Calculated properties

r²SCAN gives Ra8In8O19 in #8 a shear modulus of elasticity of 40 GPa and an E of 103 GPa.
r²SCAN+U gives MgTa4VO12 in #1 a shear modulus of elasticity of 77 GPa and an E of 191 GPa.